First-principles data

Task: estimate the PBEsol result for MgLaAuP₂ [P3m1, No. 156].
Answer: formation energy -0.95 eV/atom

Task: estimate the PBEsol result for Zn2GaBiO6 [R3].
Answer: formation energy -1.34 eV/atom

Q: What does PBEsol give for Ba₂PbO₄ [Pbam, No. 55]?
A: The formation energy is -2.03 eV/atom.

Q: What does PBEsol give for In₂SnS₅ [P1, No. 1]?
A: The formation energy is -0.40 eV/atom.

Q: What does LDA give for MgHgZn3Te5 [R3m]?
A: The formation energy is -0.43 eV/atom.

Task: estimate the rMS-RPBEl result for AgLaF4 [P4/mmm].
Answer: formation energy -2.90 eV/atom

Task: estimate the SevenNet-l3i5 (machine-learned potential) result for Li2CdSiSeTe3 [Cm].
Answer: formation energy -0.62 eV/atom

Task: estimate the TM result for Ba₂CaH₆ [P-3m1, No. 164].
Answer: formation energy -0.58 eV/atom

Q: What does r2SCAN+rVV10 give for Sc₃Pd₂Ni [P4/mmm, No. 123]?
A: The formation energy is -0.77 eV/atom.

Q: What does LDA give for Cu₂InAlSe₄ [I-42m, No. 121]?
A: The formation energy is -0.51 eV/atom.

Task: estimate the LDA result for Sn₂F₃Br [Cmcm, No. 63] (remark: doubtful: it includes the strain energy of another functional's geometry).
Answer: formation energy -2.08 eV/atom

Task: estimate the PBEsol result for CsInI₂ [C2/c, No. 15].
Answer: formation energy -1.10 eV/atom

Q: What does PET-OMAD-S (machine-learned potential) give for HgSnZn2Te4 [I-4]?
A: The formation energy is -0.19 eV/atom.

Q: What does LDA give for HfAu5Al4 [P4/mmm] (remark: doubtful: it includes the strain energy of another functional's geometry)?
A: The formation energy is -0.40 eV/atom.

Task: estimate the LAK result for Au₂AgSb₂Sn [P-4m2, No. 115] (remark: doubtful: it includes the strain energy of another functional's geometry).
Answer: formation energy 0.11 eV/atom

Q: What does PET-OMAD-S (machine-learned potential) give for NaTlSe₂S [Cm, No. 8] (remark: doubtful: it relaxed to a cell whose proportions differ from the given one's by over 8%)?
A: The formation energy is -0.39 eV/atom.

Q: What does MACE-MPA-0 (machine-learned potential) give for HfZrNb₂Ge₂ [I4mm, No. 107]?
A: The formation energy is -0.67 eV/atom.

Task: estimate the WC result for Ge₃Sn [P-6m2, No. 187] (remark: doubtful: it includes the strain energy of another functional's geometry).
Answer: formation energy 0.05 eV/atom

Task: estimate the r2SCAN result for BaZn₃Ga [I4mm, No. 107].
Answer: formation energy -0.29 eV/atom

Task: estimate the LDA result for CaTaNO₂ [P4mm, No. 99].
Answer: formation energy -2.84 eV/atom

Task: estimate the HSE06 result for Mg3HfTi2N6 [C2/m].
Answer: formation energy -1.46 eV/atom

Task: estimate the SCAN result for HfInSe [P4/nmm, No. 129].
Answer: formation energy -0.72 eV/atom

Q: What does HSE06 give for LaScCu₂O₂Te₂ [P4mm, No. 99]?
A: The formation energy is -1.92 eV/atom.

Task: estimate the LDA result for RbAuSeTe₂ [C2/c, No. 15].
Answer: formation energy -0.39 eV/atom

Q: What does LDA give for K₂GaScO₄ [P2/m, No. 10]?
A: The formation energy is -2.58 eV/atom.

Task: estimate the LDA result for KNaMgTe2 [I-4m2].
Answer: formation energy -0.91 eV/atom

Task: estimate the LAK result for MgZr [P4/nmm, No. 129] (remark: doubtful: it relaxed to a cell whose proportions differ from the given one's by over 8%).
Answer: formation energy -0.03 eV/atom

Task: estimate the MACE-MPA-0 (machine-learned potential) result for Lu2InSn3O6 [C2/m].
Answer: formation energy -2.20 eV/atom

Q: What does r2SCAN give for W3Fe [Cmmm]?
A: The formation energy is 0.12 eV/atom.

Q: What does PET-OMat-S (machine-learned potential) give for YNi₂P₂ [P-3m1, No. 164]?
A: The formation energy is -0.96 eV/atom.

Q: What does PET-MAD-S 1.6 (machine-learned potential) give for In₄As₃P [Cm, No. 8]?
A: The formation energy is -0.37 eV/atom.

Q: What does r2SCAN+SOC give for Nb₂Ga [P-62m, No. 189]?
A: The formation energy is -0.27 eV/atom.